Simulation summary

crystal  space group  case  theory  result
mercury tin bromide HgSn$_{2}$Br$_{6}$  #12  -  r²SCAN+rVV10  mean atomic volume 29.6 Å³ per atom
lanthanum ruthenium gallium boride LaRu$_{2}$Ga$_{2}$B  #123  -  r2SCAN  ρ 8.20 g/cc; density of states at the Fermi energy 0.24 per eV per atom
BaMg2In2  I4/mmm  wavelength: 300, thickness: 10  PBEsol  yellowness (b*) 6; chroma √(a*² + b*²) 7; flat-surface absorptance averaged over the solar spectrum 40 %; luminous transmittance in daylight (10 nm film) 31 %; width of the photon-energy interval showing hyperbolic behaviour 0.00 eV; reflectance contrast between polarisations at 300 nm 5 points
lithium platinum cadmium hydride LiPt$_{3}$Cd$_{2}$H  #123  -  r2SCAN  ρ 13.90 g/cc; cohesive energy 3.71 eV atom⁻¹; density of states at the Fermi energy 0.257 per eV per atom